First-principles data

| formula | case | theory | remark | binding energy of the Ta 4f7/2 photoemission line (zero at the Fermi level, calibrated using one measured line) [eV] | E_B(Ta 4f7/2) − E_B(substrate Ta 4f7/2) [eV] |
|---|---|---|---|---|---|
| bare Ta(110) | surface Ta atom (bonded to 10 Ta, and to N of the adsorbate; 0.1 Å above the adsorbate-free surface's top heavy atom) beside intact adsorbed pyridine, coverage 0.81 per nm² | RPBE ΔSCF on r2SCAN+rVV10 geometries | its lab check passed, but had no case like this | 22.27 | 0.70 |